| Crystal | System | Theory | Remark | Binding energy E_b of the hafnium 4f7/2 level with respect to the vacuum level of the surface without adsorbates (calibrated to one measured line) [eV] |
|---|---|---|---|---|
| fluorinated monoclinic HfO2(001), with 7.6 bridging F per nm² | surface Hf atom (bonded to 4 O and 2 F, and to C of the adsorbate; 1.0 Å below the adsorbate-free surface's top heavy atom) beside intact adsorbed C2H4, coverage 0.95 per nm² | r2SCAN ΔSCF on r2SCAN+rVV10 geometries | its lab check passed, but had no case like this; one of several forms of this termination; the surface is metastable, as it has a lower form; its calibration, in a metal, may not carry over; less sure for a transition metal in a compound | 22.73 |